First-principles data

1. gas-phase dissociation Hf(OMe)4(CO)⁺ → Hf(OMe)4 + CO⁺: ωB97M-V//ωB97X-D3(BJ) (remark: not checked against measurements) dissociation energy (T = 0 K) 5.62 eV
2. gas-phase dissociation Mo(NtBu)H2⁻ → MoH2 + NtBu⁻: ωB97M-V//ωB97X-D3(BJ) (remark: not checked against measurements) dissociation energy (T = 0 K) 5.19 eV
3. gas-phase dissociation SeMe(SiH3)⁻ (in loosely held pieces) → Se(SiH3) + CH3⁻: ωB97M-V//ωB97X-D3(BJ) (remark: not checked against measurements) dissociation energy (T = 0 K) 2.59 eV
4. gas-phase dissociation Zn(CH2tBu)Cl⁺ → ZnCl⁺ + CH2tBu: ωB97M-V//ωB97X-D3(BJ) (remark: not checked against measurements) dissociation energy (T = 0 K) 2.73 eV
5. gas-phase dissociation C2HF3⁺ → CHF=CF⁺ + F, parent molecule: trifluoroethylene: ωB97M-V//ωB97X-D3(BJ) (remark: not checked against measurements; a ground state's spin is unsure) dissociation energy (T = 0 K) 5.34 eV
6. gas-phase dissociation Si(NH2)(OMe)⁻ → Si(OMe) + NH2⁻: ωB97M-V//ωB97X-D3(BJ) (remark: not checked against measurements; more diffuse functions might bind the anion more; the ion is at best metastable) dissociation energy (T = 0 K) 3.24 eV
7. gas-phase fragmentation [BH₂(NH₃)]⁺ → [BH₂]⁺ + NH₃: ωB97M-V//ωB97X-D3(BJ) (remark: not checked against measurements) dissociation energy (T = 0 K) 3.91 eV
8. the gas-phase dissociation Si(OH)(OEt)2⁺ → Si(OEt)2⁺ + OH: ωB97M-V//ωB97X-D3(BJ) (remark: not checked against measurements) dissociation energy (T = 0 K) 5.64 eV
9. neutral loss of V(SiH₃)Cl₂ from rearranged gaseous V(SiH₃)Cl₃⁺ yielding Cl⁺: ωB97M-V//ωB97X-D3(BJ) (remark: not checked against measurements) dissociation energy (T = 0 K) 8.92 eV
10. gas-phase dissociation SiF2(NHtBu)⁻ → SiF2 + NHtBu⁻: ωB97M-V//ωB97X-D3(BJ) (remark: not checked against measurements) dissociation energy (T = 0 K) 3.28 eV
11. gas-phase dissociation Ir(acac)⁺ → Ir⁺ + acac, acac: acetylacetonato: ωB97M-V//ωB97X-D3(BJ) (remark: not checked against measurements; includes a large, rough spin-orbit shift; a ground state's spin is unsure) dissociation energy (T = 0 K) 5.22 eV
12. fragmentation of gaseous SiF₂Br⁺ to SiFBr⁺ and a neutral F atom: ωB97M-V//ωB97X-D3(BJ) (remark: not checked against measurements) dissociation energy (T = 0 K) 6.01 eV